Computed values

1. InGaZnO4 [P2/m], N on O's site next to Zn on Ga's site, Ga and Zn ordered in rows, charge +1, spin 1/2, on the O site with 2 Ga and 2 Zn at a mean 1.99 Å, about Cs symmetry, nucleus: Zn with 4 O at 1.98 to 2.20 Å and 1 N at 2.20 Å, 2.2 Å from the atom with the most spin, mean of 2 alike: r2SCAN on HSE06 geometries (remark: this charge is never the stable one; the isotropic part lacks core polarization) isotropic hyperfine coupling constant of ⁶⁷Zn 8.29 MHz, ⁶⁷Zn anisotropic hyperfine constant b (A∥ = a + 2b) 4.18 MHz